DFT results

| compound | space group | system | functional | O adsorption energy (BEEF-vdW) [eV] |
|---|---|---|---|---|
| Ba2Zn6Ge3 | P-62m | (10-10) surface | BEEF-vdW, on RPBE's structures | -1.16 |